First-principles data

With r2SCAN, we obtain for Ag2Al2Cu2MnZn (P4/mmm, tetragonal) (2 + 2 superlattice) a calculated E_g of 0.0 eV.

With HSE06, we obtain for ordered ZnSe0.5S0.5 (P-4m2, tetragonal) (2 + 2 superlattice) a density of 4.665 g/cc, an average distance from each atom to its closest neighbor of 2.399 angstrom, an a of 3.936 angstrom, a unit cell dimension c of 11.11 angstrom, an avg. distance from S to its 4 NNs of 2.368 angstrom and an avg. distance from Se to its 4 NNs of 2.451 angstrom.